Calculated properties

(11-20)-oriented WC-type NNb surface, 5.9 Å thick film
functional: r2SCAN
remark: doubtful: it includes the strain energy of another functional's geometry
surface energy per unit area: 3.13 J m⁻²

(100)-oriented orthorhombic As<sub>2</sub>NiTe<sub>2</sub>Zn surface in Pmn2<sub>1</sub>, #31, 6.5 Å thick film
functional: r2SCAN
remark: doubtful: it includes the strain energy of another functional's geometry
surface energy per unit area: 0.39 J m⁻²

(100)-oriented orthorhombic As<sub>2</sub>Na<sub>2</sub>Pd surface in Cmcm, #63, 6.0 Å thick film
functional: PBEsol
remark: doubtful: it includes the strain energy of another functional's geometry
surface energy per unit area: 0.23 J m⁻²

CaPd2Ge2 in I4/mmm, (100) surface, 8.7 Å film
functional: vdW-DF-cx
remark: doubtful: it includes the strain energy of another functional's geometry
surface energy per unit area: 1.24 J m⁻²

FeSi-type RuSi in P213, (001) surface, 21.3 Å film
functional: r²SCAN+D3(BJ)-ATM
surface energy per unit area: 2.55 J m⁻²

(10-10)-oriented alpha-CTa<sub>2</sub> surface in P-3m1, #164, 10.8 Å thick film
functional: PBE
surface energy per unit area: 3.61 J m⁻²

(11-20)-oriented hexagonal LaSr surface in P-6m2, #187, 9.6 Å thick film
functional: optB88-vdW
remark: doubtful: it includes the strain energy of another functional's geometry
surface energy per unit area: 0.85 J m⁻²

(001)-oriented monoclinic BiO<sub>2</sub>Rb surface in C2/c, #15, 7.6 Å thick film
functional: PBE
surface energy per unit area: 0.26 J m⁻²

(11-20)-oriented trigonal CNb<sub>2</sub> surface in P-3m1, #164, 6.3 Å thick film
functional: PET-OMat-S (machine-learned potential)
surface energy per unit area: 2.89 J m⁻²

Mg3H2Cl4 in I4/mmm, (100) surface, 3.6 Å film
functional: PBEsol
surface energy per unit area: 0.29 J m⁻²

Be3ZnSTeSe2 in Cm, (010) surface, 3.8 Å film
functional: PBEsol
remark: doubtful: it includes the strain energy of another functional's geometry
surface energy per unit area: 0.72 J m⁻²

(110)-oriented B2 AlNi surface, 8.1 Å thick film
functional: EAM (force field)
remark: doubtful: this method may have relaxed the cell to another structure than the given one
surface energy per unit area: 1.10 J m⁻²